Formula & Symmetry & System & Method & Remark & Result \\
\hline
CdRbKFCl$_3$ & Imm2 & - & DFT-PBEsol & - & hole mass (harmonic mean over directions) 1.062 m_e; highest zone-centre vibration of the computed cell 378.1 cm⁻¹ \\
tetragonal PTO & - & +2% uniaxial strain along [100] & DFT-HSE06 & - & calculated band gap 3.01 eV \\
NbPt3 & Pm-3m & - & DFT-HSE06 & without LO-TO splitting & highest zone-center phonon 165 cm-1 \\
Ni5SbTe2 & I4/mmm & at 2 GPa & rVV10 & without LO-TO splitting & highest zone-center phonon 249 cm-1 \\